- clean Ru(0001) surface, tricarbonyl(trimethylenemethane)ruthenium adsorbed on a full inhibitor layer of imidazole (bound by imidazole → C3H3N2* + ½ H2; 4.4 per nm²), less one molecule per cell,, simulation cell cross-section 1.57 nm²: optB88-vdW//r²SCAN+rVV10 (remark: not checked against measurements) molecular adsorption energy (negative if bound) -0.88 eV
- clean W(110) surface, (diisopropylamino)silane adsorbed on a full inhibitor layer of butanethiol (bound by BuSH → C4H9S* + ½ H2; 6.1 per nm²), less one molecule per cell,, simulation cell cross-section 1.48 nm²: rev-vdW-DF2//r²SCAN+rVV10 (remark: not checked against measurements; the reference layer relaxed to a lower form) molecular adsorption energy (negative if bound) -0.46 eV